DFT results

compound, case, theory, remark, calculated mean energy of the third-lowest Sn p level in the gap (above the valence band edge) [eV], calculated bottom of the third-lowest Sn p level in the gap (above the valence band edge) [eV], calculated top of the third-lowest Sn p level in the gap (above the valence band edge) [eV], filling of the third-lowest Sn p level in the gap [%], share on Sn of the third-lowest Sn p level in the gap [%]
4H-SiC (P63mc) with Sn on 2.78% of the C sites (1.3×10²¹ cm⁻³), "periodic array of neutral dopants, site beside 4 Si (hexagonal), at the undoped r2SCAN lattice, site symmetry 3m, no spin-orbit coupling", HSE06 on r²SCAN geometries, "not checked against measurements; another form is close in energy, and other methods may prefer it; the valence band edge is ill-defined", 1.12, 1.12, 1.12, 100, 34